low-density amorphous InGaZnO4 (4.75 g/cm³), Zn atom (bonded to 4 O; 3.42 Å from the defect) at interstitial H (charge +1; as a hydroxyl; nearest metals Zn at 2.5 Å, Ga at 2.6 Å, Zn at 2.6 Å, In at 2.6 Å and In at 2.8 Å) | HSE06 on r²SCAN geometries (remark: such values missed their lab check; a learned potential made the glass) | zinc-67 quadrupolar coupling C_Q 28.0 MHz
amorphous In-Zn oxide (In:Zn = 1:3), Zn atom (bonded to 4 O; to 3 O without the defect; 2.80 Å from the defect) at an O vacancy holding one H (charge +1; as H on metal; the missing O was bonded to 1 In and 3 Zn; nearest metals Zn at 1.9 Å, In at 2.1 Å, Zn at 2.3 Å, Zn at 2.8 Å and Zn at 3.2 Å) | HSE06 on r²SCAN geometries (remark: such values missed their lab check; a learned potential made the glass) | zinc-67 quadrupolar coupling C_Q -37.0 MHz
In-Ga-Zn oxide (amorphous, 4:1:1 metal atomic ratio), Zn atom (bonded to 4 O; 2.70 Å from the defect) at interstitial H (charge -1; as H on metal; nearest metals Zn at 1.7 Å, Ga at 1.7 Å, Zn at 2.3 Å, Zn at 2.7 Å and Ga at 3.1 Å) | HSE06 on r²SCAN geometries (remark: such values missed their lab check; a learned potential made the glass; usually not the lowest form at this charge; the sign means little, as η is near 1) | zinc-67 quadrupolar coupling C_Q -16.3 MHz
amorphous In-Ga-Zn oxide (In:Ga:Zn = 4:2:3), Zn atom (bonded to 5 O; 2.57 Å from the defect) at an O vacancy holding two H (charge +2; as one H on metal and a hydroxyl; the missing O was bonded to 2 In and 2 Ga; nearest metals Ga at 1.8 Å, Ga at 2.2 Å, In at 2.4 Å, In at 2.5 Å and Zn at 3.5 Å) | LAK on r²SCAN geometries (remark: such values missed their lab check; a learned potential made the glass) | zinc-67 quadrupolar coupling C_Q 22.6 MHz
amorphous ternary oxide containing gallium and zinc in a mole ratio of 1 to 2, Zn atom (bonded to 4 O at 1.94 to 2.00 Å), non-defective cell, melt-quench realization 1 | LAK on r²SCAN geometries (remark: such values missed their lab check; a learned potential made the glass) | zinc-67 quadrupolar coupling C_Q 16.7 MHz
In-Ga-Zn oxide (amorphous, 1:3:6 metal atomic ratio), Zn atom (with a share of the trapped electrons; neighbours O at 1.99, 2.13 and 2.22 Å; nearest metal Zn at 2.51 Å; 2.69 Å from the defect) at interstitial H (charge -1; as a hydroxyl; nearest metals Zn at 2.5 Å, Zn at 2.6 Å, Zn at 2.7 Å, Ga at 2.8 Å and Ga at 2.8 Å) | HSE06 on r²SCAN geometries (remark: such values missed their lab check; a learned potential made the glass; metals trap two of the electrons, and in HSE06 such forms are almost never as stable as charge +1) | zinc-67 quadrupolar coupling C_Q 29.1 MHz | electric-field-gradient (EFG) asymmetry η 0.66
amorphous ternary oxide containing gallium and zinc in a mole ratio of 2 to 1, Zn atom (bonded to 4 O; 2.70 Å from the defect) at an O vacancy holding two H (charge 0; as two H on metals; the missing O was bonded to 3 Ga; nearest metals Ga at 1.6 Å, Ga at 2.2 Å, Ga at 3.1 Å, Zn at 3.2 Å and Ga at 3.3 Å) | HSE06 on r²SCAN geometries (remark: such values missed their lab check; a learned potential made the glass) | zinc-67 quadrupolar coupling C_Q 17.1 MHz
In-Ga-Zn oxide (amorphous, 5:1:6 metal atomic ratio), Zn atom (bonded to 4 O; 3.29 Å from the defect) at an O vacancy holding two H (charge 0; as two H on metals; the missing O was bonded to 1 In and 3 Zn; nearest metals Zn at 1.9 Å, Zn at 1.9 Å, In at 2.1 Å, Zn at 2.2 Å and In at 3.6 Å) | LAK on r²SCAN geometries (remark: such values missed their lab check; a learned potential made the glass; the sign means little, as η is near 1) | zinc-67 quadrupolar coupling C_Q 12.7 MHz
amorphous Ga-Zn oxide (Ga:Zn = 1:5), Zn atom (bonded to 4 O at 1.88 to 2.09 Å), defect-free, quenched sample 1 | r²SCAN with semicore states (remark: such values missed their lab check; a learned potential made the glass) | zinc-67 quadrupolar coupling C_Q -25.2 MHz
In-Ga-Zn oxide (amorphous, 2:1:2 metal atomic ratio), Zn atom (bonded to 4 O; 3.93 Å from the defect) at interstitial H (charge +1; as a hydroxyl; nearest metals In at 2.5 Å, Zn at 2.7 Å, In at 2.8 Å, Ga at 2.9 Å and In at 3.1 Å) | r2SCAN (remark: such values missed their lab check; a learned potential made the glass) | zinc-67 quadrupolar coupling C_Q 28.1 MHz | electric-field-gradient (EFG) asymmetry η 0.27
In-Ga-Zn oxide (amorphous, 3:1:2 metal atomic ratio), Zn atom (bonded to 5 O; to 4 O without the defect; 2.15 Å from the defect) at an O vacancy (charge +2; the missing O was bonded to 2 In and 2 Zn; nearest metals Zn at 2.1 Å, In at 2.4 Å, In at 2.5 Å, Zn at 2.5 Å and In at 3.2 Å) | LAK on r²SCAN geometries (remark: such values missed their lab check; a learned potential made the glass) | zinc-67 quadrupolar coupling C_Q 13.9 MHz
amorphous In-Ga-Zn oxide (In:Ga:Zn = 1:1:4), Zn atom (bonded to 4 O at 1.89 to 2.05 Å), defect-free, quenched sample 2 | LAK on r²SCAN geometries (remark: such values missed their lab check; a learned potential made the glass) | zinc-67 quadrupolar coupling C_Q -22.3 MHz